DFT results

formula & symmetry & case & functional & result \\
\hline
tetragonal TaGe & I4_1md, No. 109 & on the lattice of TaP & r2SCAN & theoretical E_gap 0.00 eV \\
rhombohedral Au2SiSb & R-3m, No. 166 & - & PBEsol & mean density of states in a window of roughly ±0.2 eV centred on EF 0.399 states/eV per atom; Fermi velocity averaged over the Fermi surface 10.59 10⁵ m/s; direction-averaged Drude plasma frequency 8.415 eV; basal-plane Drude plasma energy ħω_p 8.734 eV; unscreened plasma frequency along c 7.737 eV; direction-averaged ρλ 8.382 10⁻¹⁶ Ω m² \\